First-principles data

rhodium aluminide in Pm$\bar{3}$m, interstitial Cl atom, HCl/H$_{2}$ atmosphere at 1 bar per gas, in the absence of compound formation by RPBE on rescaled r2SCAN geometries (remark: not checked against measurements; the small cell strains the interstitial, raising its energy) => log10 of the chlorine solubility (atoms per host atom) at 100 °C -109.4, log10 of the chlorine solubility (atoms per host atom) at 400 °C -62.7, log10 of the chlorine solubility (atoms per host atom) at 800 °C -41.0
H-terminated Si(100)-(2×1), one H per dimer atom, etch step (*Si)2(*SiH)SiF + H2O(g) → (*Si)(*SiH)SiF(OH) + *SiH (H2O breaking the Si-Si back bond), cell area 1.18 nm² by rev-vdW-DF2//r2SCAN+rVV10 (remark: r2SCAN+rVV10 missed its lab check on barriers) => activation energy from the adsorbed state 1.37 eV, transition-state energy relative to the separated reactants 1.07 eV, activation energy of the reverse reaction 1.41 eV, maximum energy climb along the reaction path, from any state to a later one 1.37 eV
amorphous In-Ga-Zn oxide (In:Ga:Zn = 5:1:6), O atom (bonded to 1 In and 3 Zn; 3.43 Å from the defect) at interstitial H (charge +1; as a hydroxyl; nearest metals Zn at 2.4 Å, Zn at 2.5 Å, In at 2.5 Å, Zn at 2.5 Å and Ga at 2.6 Å) by LAK on r2SCAN geometries (remark: such values missed their lab check; a learned potential made the glass) => ¹⁷O C_Q 1.69 MHz
gaseous IrF2⁺, quintet, cation of: iridium difluoride by ωB97M-V//ωB97X-D3(BJ) (remark: the singlet is spin-contaminated, so the true gap may differ much) => electronic energy of the S = 0 state relative to the S = 2 state 0.49 eV
an isolated pair of neutral Ne and Tc atoms, lowest electronic state found, relative to the separate atoms by scalar-relativistic r2SCAN (remark: not checked against measurements) => interatomic potential at 0.2 Å 8127.2 eV, interatomic potential at 0.25 Å 5041.1 eV, interatomic potential at 0.3 Å 3281.6 eV, interatomic potential at 0.35 Å 2241.0 eV, interatomic potential at 0.4 Å 1596.5 eV, interatomic potential at 0.45 Å 1171.5 eV
amorphous In-Ga-Zn oxide (In:Ga:Zn = 4:1:1), In atom (bonded to 6 O; 3.44 Å from the defect) at interstitial H (charge -1; as a hydroxyl; nearest metals Zn at 2.3 Å, Ga at 2.5 Å, In at 2.5 Å, Zn at 2.7 Å and Ga at 2.8 Å) by r2SCAN (remark: such values missed their lab check, which had only other elements; a learned potential made the glass; it may ionize in a larger cell; metals trap two of the electrons, and in HSE06 such forms are almost never as stable as charge +1; the sign means little, as η is near 1) => C_Q(¹¹⁵In) -212 MHz, quadrupolar asymmetry parameter η$_{Q}$ 0.99
beta-silicon nitride in P6$_{3}$/m, complex formed by a C dopant on a N site and a C dopant on a Si site, N site (3 × Si, 1.73–1.74 Å), q = -1 by r2SCAN (remark: such values missed their lab check; the frozen core may make Si's shifts 10 to 20% too large) => ΔE$_{B}$(Si 2p) relative to the perfect crystal (initial state, mean of 2 atoms 2.3 Å from the defect centre) -0.94 eV, ΔE$_{B}$(Si 2p) relative to the perfect crystal (initial state, mean of 2 atoms 3.0 Å from the defect centre) -0.11 eV, initial-state Si 2p core-level binding-energy shift relative to the perfect crystal (single atom 3.3 Å from the defect center, lower value of the 2 inequivalent sites at that distance) -1.49 eV, initial-state Si 2p core-level binding energy shift relative to the pristine crystal, averaged over 2 atoms at 3.3 Å from the defect center (higher value of 2 inequivalent site types at that distance) -0.33 eV, Si 2p initial-state CLS (binding-energy scale, perfect-crystal reference) of one atom at a distance of 3.9 Å from the defect centre -1.51 eV
zb-Ga$_{0.75}$Sc$_{0.25}$N:B with B on 2.08% of cation sites, relaxed lattice parameters and positions (zero stress), one Ga$_{35}$Sc$_{12}$BN$_{48}$ SQS, no configurational averaging by r2SCAN+rVV10 => average effective coordination number of Ga 4.0, mean bond distance of Ga to its bonded neighbours 1.957 Å, average effective coordination number of Sc 4.0, mean bond distance of Sc to its bonded neighbours 2.069 Å, average effective coordination number of B 3.9, mean bond distance of B to its bonded neighbours 1.649 Å
bare TiN(100) substrate compared with an amorphous Si$_{3}$N$_{4}$ substrate exposing 4.3 NH$_{2}$ and 4.3 NH sites per nm², initial uptake of RuO4 after the inhibitor thiophene (100 Pa; a layer with a one-molecule gap in each cell wherever it stays), gas-phase precursor at a pressure of 10 Pa by transition-state theory on rev-vdW-DF2//r2SCAN+rVV10 (no better than guessing on published processes) (remark: this method missed its lab check on sticking probabilities; first steps on ideal surfaces, not a film's selectivity; one patch of a glass that a learned potential made; the limits are for a further step that takes 1 s or no time; the slab has a lower form; this approach missed its lab check on selectivity) => lower limit of log10 of the uptake rate on TiN(100) over that on Si$_{3}$N$_{4}$ at 350 °C 7.8, upper end of the estimated range of log10 of the TiN(100)-to-Si$_{3}$N$_{4}$ uptake rate ratio at 350 °C 10.1
C occupying a lattice site of Si with additional H near the interface between a film of SiO$_{2}$ and its Si(001) substrate, distance from interface 1 into the Si: 3.8 Å by r2SCAN (remark: one site in one model; shallow levels aren't counted) => defect charge stable across the Si bandgap 0.00 e
zinc-blende GaAs in F-43m, W on Ga's site by r2SCAN with HSE06 band edges => most positive stable charge state 1 e, minimum stable charge state -1 e
the gas-phase dissociative electron attachment e⁻ + SbCl2Br → SbClBr⁻ + Cl by B2GP-PLYP-D3(BJ)//ωB97X-D3(BJ) (remark: not checked against measurements; a ground state's spin is unsure) => thermochemical threshold at 0 K 1.39 eV
hafnium oxide in Pca2$_{1}$, complex formed by a Hf vacancy and an O vacancy, charge -3, spin 1/2, on the O site with 3 Hf at a mean 2.10 Å, about C1 symmetry, nucleus: O with 2 Hf at 1.93 to 1.99 Å, 3.16 Å from the atom with the most spin by PBEsol on HSE06 geometries (remark: the electron may be partly the host's own) => isotropic hyperfine interaction with the oxygen-17 nucleus -9.66 MHz, anisotropic ¹⁷O hyperfine coupling constant b (A∥ = a + 2b) -1.25 MHz, oxygen-17 quadrupole coupling constant (QCC) -0.88 MHz, Voronoi spin population of the atom 0.036 electrons
C$_{2}$H$_{5}$* on Al/Sc-terminated Al$_{3}$Sc(111), A = 1.16 nm² by rev-vdW-DF2 (remark: not checked against measurements) => E$_{form}$ per adsorbate (mean, 7.7 nm⁻², reference states CH$_{4}$(g), H$_{2}$(g)) 1.44 eV, E$_{form}$ per adsorbate (mean, 8.6 nm⁻², reference states CH$_{4}$(g), H$_{2}$(g)) 1.61 eV, E$_{form}$ per adsorbate (mean, 10.3 nm⁻², reference states CH$_{4}$(g), H$_{2}$(g)) 1.90 eV
Ti–Pb pair (neutral atoms, isolated), lowest electronic state found, relative to the separated-atom limit by scalar-relativistic Hartree-Fock (remark: not checked against measurements; lacks spin-orbit coupling, which matters here) => interatomic potential at 1 Å 197.0 eV, interatomic potential at 1.1 Å 133.3 eV, interatomic potential at 1.2 Å 91.72 eV, interatomic potential at 1.3 Å 63.57 eV, interatomic potential at 1.4 Å 44.39 eV, interatomic potential at 1.5 Å 30.74 eV
α-cristobalite SiO2(101) with 4.9 single silanols per nm², etch step (*O)2(*S)SiF + HF(g) + HF(g) → (*O)2SiF2 + *SH + HF(g) (HF breaking the Si-S back bond, with a second HF as the proton's relay; S in place of one of the site's O neighbours), 1.63 nm² cell by HSE06-D3(BJ)//r2SCAN+rVV10 (remark: not checked against measurements) => combined adsorption energy E$_{ads}$ of both molecules in the pre-reaction complex (negative if favourable) -1.08 eV, ΔE (separated reactants → separated products) 0.00 eV, final-state energy relative to the separated reactants (products still adsorbed) -0.22 eV, desorption energy of the gas-phase product 0.23 eV
Mo(NH$_{3}$)Br$_{4}$* → MoBr$_{4}$* + NH$_{3}$* on the Mo/N-terminated β-Mo$_{2}$N(001) surface by harmonic transition-state theory on rev-vdW-DF2 (remark: this method missed its lab check on barriers; no saddle was found on the path) => log10 of the rate constant of the forward reaction in s⁻¹ at 200 °C 4.5, log10 of the rate constant of the forward reaction in s⁻¹ at 300 °C 6.8, log10 of the rate constant of the forward reaction in s⁻¹ at 400 °C 8.4
CH$_{3}$NH* ⟶ CH$_{2}$NH* + H* at the Si-terminated (011) facet of RhSi (MnP structure type, lattice constants b < a < c) by r2SCAN+rVV10//rev-vdW-DF2 (remark: the same calculation in rev-vdW-DF2 missed its lab check) => activation energy from the adsorbed reactant 0.94 eV
the aqueous equilibrium [Fe(H2O)6]²⁺ + CN⁻ ⇌ [Fe(CN)(H2O)5]⁺ + H2O, ligand, in any protonation state: cyanide by ωB97M-V/C-PCM//B3LYP-D4 with no outer waters (remark: the same calculation in ωB97M-V/SMD missed its lab check) => log K for binding at 25 °C 9.3
the gas-phase reaction Sc(Me-amd)Cp2 → Sc(CH3NC(CH2)NCH3)Cp + CpH, Me-amd: N,N'-dimethylacetamidinate by ωB97M(2)//PBE0-D3(BJ) (remark: not checked against measurements) => reaction enthalpy at 298 K 307.8 kJ/mol
zincblende aluminum arsenide in F$\bar{4}$3m, Ca dopant on an Al site by HSE06 => Ca–As nearest-neighbour bond length for charge +1 2.83 Å, off-centre displacement of the Ca atom at charge +1 1.03 Å, Ca–As nearest-neighbour bond length for charge 0 2.73 Å, off-centre displacement of the Ca atom at charge 0 0.62 Å, Ca–As nearest-neighbour bond length for charge -1 2.68 Å, off-centre displacement of the Ca atom at charge -1 0.14 Å
Si$_{0.5}$Ge$_{0.5}$(100)(2×1) with one F per dimer atom, etch step (*Si)2GeF2 + F(g) → (*Si)GeF3 + *Si• (F• breaking the Ge-Si back bond, from the Ge side; once the site has reacted with 1 F2), starting geometry around one Ge atom: Ge-F bonds of 1.72 and 1.77 Å, Ge-Si bonds of 2.39 and 2.40 Å, in a cell of 1.22 nm² by r2SCAN+rVV10 (remark: this method missed its lab check on barriers; a barrierless path may exist; a lower path may exist; one random arrangement of the alloy; semilocal DFT tends to lower or remove radicals' barriers; the etchant has already bound at the start; the path was followed in a higher electronic state; the saddle may be that of another motion) => transition-state energy relative to the separated reactants -2.38 eV
Ru–Hg pair (neutral atoms, isolated), most stable electronic state found within the spin-unrestricted approach by scalar-relativistic r2SCAN => ⟨S²⟩(R = 0.9 Å) 2.01, ⟨S²⟩(R = 1 Å) 2.02, ⟨S²⟩(R = 1.1 Å) 2.06, ⟨S²⟩(R = 1.2 Å) 2.19, ⟨S²⟩(R = 1.3 Å) 2.24, ⟨S²⟩(R = 1.4 Å) 2.10
interstitial H in amorphous In-Zn oxide (In:Zn = 1:1), 162-atom sample no. 7 by HSE06 (relaxed in HSE06) (remark: a learned potential made the glass; the activation energy is too high, to judge by measurements) => activation energy for long-range migration out of the deepest trap site, charge +1 1.18 eV